Calculated properties

1. (1 0 0) Ra₃SnO surface [Pm3̄m]: r2SCAN+rVV10 E_surf 0.65 J/m2
2. (101̄4) Ti₇MnFe₁₆Si₈ surface [R3m]: r²SCAN E_surf 2.56 J/m2
3. (1 0 5) FeCo₅Ga₄ surface [P4/mmm]: r²SCAN E_surf 1.86 J/m2
4. CsTlBa2V2O8 [P3], (01-12) surface: r²SCAN (remark: perhaps lowered by a distortion) E_surf 0.40 J/m2
5. (2 2 1) LaMnB₄ surface [Cmmm]: r²SCAN E_surf 1.77 J/m2
6. AuSi2P3 [Imm2], (101) surface: r²SCAN E_surf 0.83 J/m2
7. (0 5 1) Si₂₀BC₁₈N surface [Pmm2]: r²SCAN (remark: may be polar) E_surf 3.61 J/m2
8. (1 3 0) CuNi₆O₁₂ surface [Imm2]: r²SCAN E_surf 0.84 J/m2
9. (2 2 1) PaRu₃B surface [Pm3̄m]: r²SCAN E_surf 2.69 J/m2
10. (0 1 0) CsAlSn₄Ge surface [Fdd2]: r²SCAN E_surf 0.43 J/m2
11. (202̄1) Zr₂CN surface [P6₃/mmc]: r²SCAN E_surf 2.12 J/m2
12. (1 0 2) Be₂Si₅N₈ surface [P4̄2m]: r²SCAN (remark: may be polar) E_surf 3.00 J/m2
13. Fe2CoGa [F-43m], (210) surface: r²SCAN E_surf 2.10 J/m2
14. (1 0 2̄) CaPr₂YZn₂ surface [P2₁/m]: r²SCAN E_surf 0.98 J/m2
15. RbTlNb2Mo2O12 [R3m], (11-20) surface: r²SCAN E_surf 0.17 J/m2
16. CaSn4Te5 [P4/mmm], (100) surface: r2SCAN+rVV10 (remark: perhaps lowered by a distortion) E_surf 0.35 J/m2
17. (0001) LiLuMg₁₂Se₁₃S surface [P3m1]: r2SCAN+rVV10 (remark: may be polar) E_surf 0.40 J/m2
18. (011̄2) P₂Te₂S surface [R3̄m]: r2SCAN+rVV10 (remark: perhaps lowered by a distortion) E_surf 0.24 J/m2
19. (1 0 1) AgInGeTe₄ surface [I4̄]: r²SCAN (remark: may be polar) E_surf 0.35 J/m2
20. (101̄4) YMgSi surface [P6₃/mmc]: r²SCAN E_surf 1.15 J/m2
21. (1 0 0) Fe₇Ga₅Al₁₉ surface [Pm], spin polarisation off: r²SCAN (remark: may be polar) E_surf 1.56 J/m2
22. Al2WO6 [P6/mcc], (11-20) surface: r²SCAN E_surf 0.63 J/m2
23. FeCrO3 [Pna21], (012) surface: r2SCAN+U (remark: may be polar) E_surf 1.52 J/m2
24. (101̄0) wurtzite gallium antimonide surface: r2SCAN+rVV10 E_surf 0.59 J/m2
25. SrAuHg4 [P-6], (21-31) surface: r²SCAN E_surf 0.40 J/m2
26. MgAs2Cl2 [P-3m1], (10-13) surface: r2SCAN+rVV10 E_surf 0.57 J/m2
27. (0 1 0) (BF₃)(SOClF)(CF₄)₂ surface [P1]: r2SCAN+D4 E_surf 0.06 J/m2
28. BiZnAlSe4 [P4/nnc], (110) surface: r2SCAN+rVV10 E_surf 0.33 J/m2
29. Li5SbO5 [C2/m], (110) surface: r²SCAN E_surf 0.95 J/m2
30. (1 0 0) Sr₇LaO₈ surface [Fm3̄m]: r2SCAN+rVV10 E_surf 0.62 J/m2
31. GaAlN2 [P3m1], (11-20) surface: r²SCAN E_surf 2.21 J/m2
32. (2 0 1̄) NaZnSnSb surface [P2₁]: r²SCAN E_surf 0.44 J/m2